Calculated properties

Ta4V4AlSn3 intermetallic in P2/m
functional: r2SCAN+D3(BJ)
calculated band-gap energy: 0.00 eV